Calculated properties

* Al4Ca [I4/mmm, no. 139], Cl at the Ca position: r2SCAN relaxation volume V_rel calculated with a supercell of 180 lattice sites 1.7 Å³, distance from the point-defect atom to the closest aluminum atom 3.24 Å
* Ta [Im-3m, no. 229], Co at a substitutional site: r2SCAN (remark: it's magnetic in only some functionals) relaxation volume V_rel calculated with a supercell of 216 lattice sites -7.0 Å³, distance from the point-defect atom to the closest tantalum atom 2.79 Å, Bader charge of the Co defect atom -0.81 e, on-site magnetic moment of the Co point defect, component along the net moment of the supercell 1.40 Bohr magnetons
* low quartz (SiO2), Zr at the Si position, most stable configuration of each charge state: DD-r2SCAN (remark: not checked against measurements) relaxation volume in charge state 0 23.1 Å³, rate of change of formation energy with (001) in-plane biaxial tensile strain at charge 0 -96 meV/%, rate of change of the formation energy with uniaxial-stress tensile strain along [100], q = 0, lowest value over orientations -73 meV/%, strain derivative of the defect formation energy for uniaxial stress along [100] (tensile strain positive), charge state 0, maximum over defect orientations 22 meV/%
* MgO, Zr at the Mg position, most stable configuration of each charge state: HSE06 (remark: not checked against measurements) relaxation volume in charge state 0 10.3 Å³
* Si, N at an interstitial site, most stable configuration of each charge state: r2SCAN relaxation volume in charge state 0 4.5 Å³, (dE_f/dε_∥)_min over orientations, (001) biaxial strain, tension positive, q = 0 -122 meV/%, largest (most positive or least negative) strain derivative of the formation energy among defect orientations, (001) biaxial tension, q = 0 139 meV/%, rate of change of the formation energy with uniaxial-stress tensile strain along [110], q = 0, lowest value over orientations -58 meV/%, strain derivative of the defect formation energy for uniaxial stress along [110] (tensile strain positive), charge state 0, maximum over defect orientations 132 meV/%
* TaC [Fm-3m, no. 225], boron trapped by the tantalum vacancy, B coordinated by 3 C: r2SCAN (remark: rough, from a coarse k-mesh) Ω_rel -2.0 Å³
* 3C-SiC [F-43m], S on C's site, in its lowest form at each charge: HSE06 (remark: not checked against measurements) V_rel (q = +2, EF = VBM) 9.4 Å³, charge-state +2 relaxation volume, Fermi level pinned to the conduction band edge 8.6 Å³, slope of defect formation energy vs. (001) biaxial tensile strain, charge state +2, Fermi level at VBM -181 meV/%, strain coefficient of the formation energy for uniaxial stress along [110], tension positive, charge state q = +2, EF = VBM -96 meV/%
* C [Fd-3m, no. 227], N at an interstitial site, most stable configuration of each charge state: r2SCAN V_rel (q = -1, EF = VBM) 10.3 Å³, charge-state -1 relaxation volume, Fermi level pinned to the conduction band edge 9.4 Å³, minimum dE_f/dε over defect orientations for biaxial tensile strain in the (001) plane, q = -1, EF at the VBM -738 meV/%, largest (most positive) strain derivative of the formation energy among defect orientations, (001) biaxial tension, charge state -1, Fermi level at the valence band maximum -72 meV/%, strain sensitivity of the defect formation energy under [110] uniaxial tensile stress, signed minimum over orientations (q = -1, Fermi level at VBM) -364 meV/%, maximum strain derivative of the defect formation energy over orientations, uniaxial tension along [110], charge state -1, Fermi level at the VBM -13 meV/%
* m-HfO2, Al at the Hf position, most stable configuration of each charge state: HSE06 (remark: not checked against measurements) V_rel (q = -1, EF = VBM) -4.4 Å³, charge-state -1 relaxation volume, Fermi level pinned to the conduction band edge -4.5 Å³, slope of defect formation energy vs. (001) biaxial tensile strain, charge state -1, Fermi level at VBM 140 meV/%, strain coefficient of the formation energy for uniaxial stress along [100], tension positive, charge state q = -1, EF = VBM -3 meV/%
* HfZrO4 [Pc, no. 7], vacancy–Ga complex (V_{O}–Ga_{Hf}), ordered phase of the alloy, minimum-energy defect configuration at each q: HSE06 (remark: not checked against measurements) V_rel (q = +2, EF = VBM) -2.4 Å³, charge-state +2 relaxation volume, Fermi level pinned to the conduction band edge 1.0 Å³
* Al3Zr [I4/mmm], off-center O on Al's site, the 4c Al site, D023 structure: r2SCAN relaxation volume V_rel calculated with a supercell of 200 lattice sites 0.6 Å³, distance from the point-defect atom to the closest aluminum atom 1.81 Å, O defect-atom offset from the site center, Δr 1.42 Å, Bader charge of the O defect atom -1.71 e
* CuAu-I ordered InGaAs2 [P-4m2], Mn on Ga's site, an ordered alloy, in its lowest form at each charge: HSE06 (remark: not checked against measurements) V_rel (q = -1, EF = VBM) 4.8 Å³, charge-state -1 relaxation volume, Fermi level pinned to the conduction band edge -11.8 Å³, slope of defect formation energy vs. (001) biaxial tensile strain, charge state -1, Fermi level at VBM -3 meV/%, uniaxial-stress strain coefficient of the formation energy along [100], indexed in the tetragonal cell, tensile strain positive, q = -1, Fermi energy at the valence-band edge -1 meV/%
* W [Im-3m, no. 229], bound vacancy–nitrogen pair, N coordinated by 5 W: r2SCAN (remark: rough, from a coarse k-mesh) Ω_rel -3.5 Å³
* hcp Ru [P63/mmc], Sc on Ru's site: RPBE (remark: the same calculation in PBEsol missed its lab check) Ω_rel 5.3 Å³, formation energy sensitivity to equibiaxial tensile strain in the (001) plane, ∂E_form/∂ε -100 meV/%, dE_f/dε (uniaxial stress ∥ [100], tensile ε > 0) -37 meV/%
* InGaZnO4 [P2/m], Hf on In's site next to a vacancy of In, with its cations ordered, in its lowest form at each charge: HSEsol (remark: not checked against measurements) V_rel (q = -1, EF = VBM) 0.5 Å³, charge-state -1 relaxation volume, Fermi level pinned to the conduction band edge -3.1 Å³
* monoclinic ZrO2 [P21/c, no. 14], Zn at the Zr position, most stable configuration of each charge state: DD-r2SCAN (remark: not checked against measurements) V_rel (q = -2, EF = VBM) 3.0 Å³, charge-state -2 relaxation volume, Fermi level pinned to the conduction band edge 2.4 Å³, slope of defect formation energy vs. (001) biaxial tensile strain, charge state -2, Fermi level at VBM -54 meV/%, strain coefficient of the formation energy for uniaxial stress along [100], tension positive, charge state q = -2, EF = VBM -87 meV/%